Compound, Symmetry, Method, Result
Ag1 Ga6 Sn1, P-1, DFT-r2SCAN, calculated band gap 0.00 eV
La1 Sb3 Se6, P21/m, r2SCAN+rVV10, elastic modulus c44 10.8 GPa; elastic modulus c55 6.6 GPa; elastic modulus c66 24.6 GPa; elastic modulus c15 3.6 GPa; elastic modulus c25 2.0 GPa; elastic modulus c35 -4.2 GPa
NaCeF4, I41/amd, r2SCAN+U, magnetic moment 0.17 Bohr magnetons per atom
C1 Ge2 Mn2 Sc2, C2/m, DFT-r2SCAN, average Sc Bader charge 1.64 e; average Mn Bader charge 0.41 e; average Ge Bader charge -1.14 e; average C Bader charge -1.82 e